Calculated properties

r2SCANh gives In₃Ga₃AlSb₇ (indium gallium aluminum antimonide) (Cm, monoclinic) a theoretical widest band gap in the vicinity of the Fermi level of 0.389 eV and a theoretical E_LUMO − E_HOMO of 0.389 eV.

r²SCAN predicts that intermetallic HfRhNiZn(100) (I4̄m2, tetragonal) (t_film = 4.0 Å) has a mean NN distance of 2.523 angstrom, a geometric slab thickness excluding atomic radii of 2.150 angstrom and a minimum interatomic distance of 2.503 angstrom.

DFT-LDA gives Al₂SiSe (I4̄2d, tetragonal) an elastic constant C33 of 98.32 GPa, an elastic constant C44 of 41.15 GPa, an ω_max(Γ) of the simulation cell of 470.9 1/cm, a Hill-averaged Poisson ratio of 0.289, an isotropic aggregate VP of 6.102 km s⁻¹ and an aggregate shear-wave velocity VS of 3.326 km s⁻¹.

r2SCAN+SOC gives Hf_Ca in Ca₆Ag₁₆N (calcium silver nitride) (Im3̄m, cubic) (on 1 of 12 sublattice sites) (remark: doubtful: it includes the strain energy of another functional's geometry) an energy of substitution of 1.13 eV.

Experimentally, undoped WSe2 (2H, P63/mmc) has a band gap of 1.2 eV (bulk, indirect). rVV10 gives Si_Se in 2H-tungsten diselenide (on 1 of 16 sublattice sites) a theoretical widest band gap in the vicinity of the Fermi level of 0.209 eV and a theoretical E_LUMO − E_HOMO of 0.209 eV.

GGA-PBEsol gives Ba₇SrGe₄As₈ (P1, triclinic) a formation enthalpy of -0.92 eV atom⁻¹.

r²SCAN gives intermetallic Y₆Rh₄Zn₅Au (Amm2, orthorhombic) a Zn–neighbour distance averaged over the 10 closest atoms of 2.994 angstrom.

HSE predicts that La₂YScO₆ (lanthanum yttrium scandium oxide) (P2₁/c, monoclinic) has a theoretical lowest direct band-gap energy E_dir of 6.163 eV.

r²SCAN predicts that Ni substituting for Al (next to 9 Al and 3 Mo) in MoAl5 (R-3c) (1 in 40) (remark: doubtful) has an energy of substitution of -0.23 eV.

HSE gives intermetallic RuPt₄Pd₃ (I4/mmm, tetragonal) a theoretical E_gap of 0.00 eV.

B3LYP gives Cu_Co in Co₄B₆O₁₃ (I4̄3m, cubic) (on 1 of 8 sublattice sites) (remark: not the ground state) a theoretical widest band gap in the vicinity of the Fermi level of 2.523 eV, a theoretical E_LUMO − E_HOMO of 1.818 eV, a total magnetic moment per cell of 22 μ_B and a max. atomic spin moment ms of 2.604 μ_B.

HSE predicts that neutral V_Zr (site 1 of 3) in intermetallic YZr₅Zn₆ (Immm, orthorhombic) (24 atoms per supercell) has an electronic density of states near the Fermi level (within about 0.4 eV) of 0.588 states/eV per atom.

PBEsol+DMFT predicts that Sb_Bi in bismuth ferrite (R3̄, rhombohedral) (on 1 of 8 sublattice sites) has a long-time d-shell moment in the paramagnet (maximum over sites) of 4.674 μ_B and a maximum short-time (τ = 0) d-shell moment of 4.706 μ_B.

r2SCAN+SOC predicts that intermetallic MgY₂Ag (P4/mmm, tetragonal) (remark: doubtful: it includes the strain energy of another functional's geometry) has a formation enthalpy of -0.23 eV atom⁻¹.

HISS predicts that the (11-20) surface of SrAgBi (P63mc) (4.9 Å film) has an ionization potential of 3.78 eV.

r²SCAN predicts that cesium peroxide(110) (Cmce, orthorhombic) (t_film = 8.0 Å) has a specific surface energy of 0.25 J/m^2.

r2SCAN+SOC predicts that Al substituting for Mg in Mg2WPd9 (P4/mmm) (1 in 8) has an electronic density of states near the Fermi level (within about 0.4 eV) of 0.587 states/eV per atom.

r²SCAN gives Li substituting for Ga (5-fold site) in SrPtGa3 (C2/c) (1 in 18) an electronic density of states near the Fermi level (within about 0.4 eV) of 0.337 states/eV per atom.

DFT-LDA gives intermetallic Pd₂Au₃In₈ (Cmmm, orthorhombic) a formation enthalpy of -0.28 eV atom⁻¹.

r²SCAN predicts that YGe (yttrium germanide) (Pnma, orthorhombic) has a unit-cell edge length a of 7.963 angstrom, a lattice constant b of 3.944 angstrom and a c lattice constant of 5.783 angstrom.

PET-OMAD-S (machine-learned potential) predicts that Ga₄AlPSb₄ (R3m, rhombohedral) has a Voigt–Reuss–Hill shear modulus of 27.19 GPa, a Hill-averaged Young's modulus of 69.54 GPa, an elastic constant C11 of 92.79 GPa, an elastic constant C12 of 34.09 GPa, an elastic constant C13 of 28.67 GPa and an elastic constant C33 of 103.5 GPa.

N12 gives intermetallic Ta₅Mo(010) (Cmmm, orthorhombic) (t_film = 6.9 Å) an electronic density of states near the Fermi level (within about 0.2 eV) of 1.261 states/eV per atom.

optB88-vdW gives Sc6IrO12 (R-3) a max. atomic spin moment ms of 1.529 μ_B.

r²SCAN gives intermetallic Pt₅Sn(100) (C2/m, monoclinic) (t_film = 16.7 Å) a mean NN distance of 2.721 angstrom, a geometric slab thickness excluding atomic radii of 15.08 angstrom and a minimum interatomic distance of 2.671 angstrom.

r2SCAN+D3(BJ) predicts that neutral As_Nb in BaNbAs (barium niobium arsenide) (P4/nmm, tetragonal) (relative to the pure elements, supercell of 24 atoms) has a formation energy of 0.58 eV.

GGA-PBEsol gives Y₄NiPd₃As₄ (yttrium nickel palladium arsenide) (Pm, monoclinic) a Pd–neighbour distance averaged over the 12 closest atoms of 2.946 angstrom and a Ni–neighbour distance averaged over the 12 closest atoms of 2.907 angstrom.

mBEEF predicts that Ir_In in A15 Nb₃In (on 1 of 8 sublattice sites) (remark: doubtful: it includes the strain energy of another functional's geometry) has an energy of substitution of -1.67 eV.

GGA-PBEsol predicts that a neutral Zn vacancy (site 1 of 5) in HgZn5S6 (P3m1) (36-atom cell, from the pure elements) has a formation energy of 4.03 eV.

r²SCAN predicts that intermetallic ZrCoGa (P6̄2m, hexagonal) has a cell volume per atom of 15.3 Å³/atom.

r²SCAN gives CsRbNaAs (cesium rubidium sodium arsenide) (P6₃mc, hexagonal) a cell volume per atom of 38.4 Å³/atom.

r²SCAN gives Zr substituting for Sc in Sc6Si2C (Fm-3m) (1 in 24) a unit-cell edge length a of 8.760 angstrom, a mean shortest interatomic distance from the doping site of 2.276 angstrom and an atomic volume change ΔΩ/Ω0 of -0.017 %.

MACE-MPA-0 (machine-learned potential) gives intermetallic MnCo₃ (I4/mmm, tetragonal) a lowest ω_opt(Γ) (< 0 if imaginary) of 131.0 1/cm.